First-principles data

| Crystal | Symmetry | System | Method | Conduction band minimum below the vacuum level [eV] |
|---|---|---|---|---|
| LaFeAsO | P4/nmm | (102) surface, ending in FeO over As, from the bulk band edges | r²SCAN | 3.2 |
| BaSr3Ti4O12 | P4/mmm | (100) surface, ending in Ti4O8 over BaSr3O4, from the bulk band edges | r²SCAN | 4.5 |
| NaLuS₂ | R3̄m | (101̄1) surface plane, terminated by a half layer of Na over S, from the bulk band edges | r²SCAN | 2.6 |
| wolframite-type InVO₄ | P2/c | (001) surface plane, terminated by O over O, from the bulk band edges | HSE06 | 6.2 |
| Ni₃O₄ | Cmmm | (111) surface plane, terminated by Ni over O, from the bulk band edges | r2SCAN+U | 4.5 |
| CrO₂F₂ | P2₁/c | (100) surface plane, terminated by F over F and Cr, from the bulk band edges | HSE06 | 5.7 |
| spinel MgIn2O4 | Fd-3m | (311) surface, ending in half a plane of In over 3 O, from the bulk band edges | r²SCAN | 4.0 |
| Ba3GeO | Pnma | (100) surface, ending in 2 Ba over Ge, from the bulk band edges | r2SCAN+rVV10 | 1.4 |
| Cd₄Te₃S | Pmm2 | (010) surface plane, terminated by CdS over CdTe, from the bulk band edges | r2SCAN+rVV10 | 4.5 |
| β-LaSc3(BO3)4 | R32 | (01-12) surface, ending in half a plane of O over ScB, half a plane of O and O, from the bulk band edges | HSE06 | 0.8 |
| MgBeO₂ | Pna2₁ | (110) surface plane, terminated by BeO over BeO, from the bulk band edges | HSE06 | 2.0 |
| RbBa₄Sb₃O | I4/mcm | (101) surface plane, terminated by a half layer of RbBa₂ over Sb, from the bulk band edges | r2SCAN+rVV10 | 1.6 |
| lacunar spinel AlMo₄S₈ | F4̄3m | (311) surface plane, terminated by S over S, Al (out of AlMo) and 2 Mo, from the bulk band edges | r²SCAN | 5.1 |
| double perovskite Ba₂CoWO₆ | - | (111) surface plane, terminated by a half layer of Co over BaO₃, from the bulk band edges | r2SCAN+U | 1.7 |
| LaScF₆ | Fm3̄m | (100) surface plane, terminated by F over LaScF₄, from the bulk band edges | r²SCAN | 3.4 |
| Cr4GeS8 | F-43m | (111) surface, ending in Ge over 4 S, from the bulk band edges | r²SCAN | 6.0 |
| Y₃CuSnS₇ | P6₃ | (112̄0) surface plane, terminated by Y over Y and 2 S, from the bulk band edges | HSE06 | 2.2 |
| Be₂TeSe | P4̄m2 | (110) surface plane, terminated by a half layer of Be over TeSe, from the bulk band edges | r²SCAN | 3.8 |
| Zn₂Si₂As₃P | C2 | (111̄) surface plane, terminated by SiAs over ZnAs, from the bulk band edges | r²SCAN | 3.9 |
| MgHgSe₂ | P3m1 | (112̄0) surface plane, terminated by MgHgSe₂ over MgHgSe₂, from the bulk band edges | HSE06 | 4.8 |
| orthorhombic KCdF3 | Pnma | (010) surface, ending in KF over F, from the bulk band edges | HSE06 | 1.9 |
| MgZn2Se3 | Cc | (33-1) surface, ending in MgZn2Se3 over MgZn2Se3, from the bulk band edges | r²SCAN | 3.9 |
| BiCu₃S₃ | P2₁2₁2₁ | (011) surface plane, terminated by S over Cu and S, from the bulk band edges | HSE06 | 4.0 |
| SrInF₅ | C2/c | (110) surface plane, terminated by F over F and Sr, from the bulk band edges | HSE06 | 2.8 |